Calculated properties

Within B3LYP-D4/C-PCM, the second transition state in the aqueous cleavage of the Ge-N bond of GeF3-NHGe(OH)3 (a cluster model of the oxidised surface of a nitride of Ge) by acid hydrolysis with H3O⁺ (3 further explicit waters, etchant at 1 mol/L, associative path; at this point: H transfer) is found to have a Ge–N_LG distance (LG: leaving group) of 1.884 Å and a magnitude of the imaginary vibrational frequency of 764 cm-1.